DFT (PBEsol) gives N-site B (B_N) (site 6 of 7) in TiZr5HfN7 (Cm) (1 in 21) an average DOS within approximately ±0.4 eV of the Fermi level of 0.326 states/eV per atom.
HSE03 predicts that a sheet of Hf4ZrSe8Te2 (Cm) (2 layers) (remark: doubtful: this k-mesh is coarse for a metal) has an electron affinity (EA) of 5.0 eV.
HISS predicts that the (11-20) surface of CdZn3Se2Te2 (R3m) (8.4 Å film) has a theoretical bandgap of 2.8 eV.
HSE06 hybrid DFT gives Hf2ZrNbN4 (P-6m2) a theoretical bandgap of 0.0 eV.
HISS gives the (111) surface of RhIn2 (Fm-3m) (3.6 Å film) a theoretical bandgap of 0.0 eV.
DFT (PBEsol) gives SnCo3Ta2 (P63/mmc) a theoretical bandgap of 0.0 eV.
r2SCAN+D3(BJ) predicts that Se-site P (P_Se) in a sheet of PtHfS3Se (25% P) has a theoretical maximum gap around the Fermi energy of 0.975 eV and a theoretical energy gap between occupied and unoccupied states of 0.975 eV.
HSEsol predicts that a 2D sheet of BiSbSe3 (Pmn21) (1 layer) has a theoretical bandgap of 1.3 eV.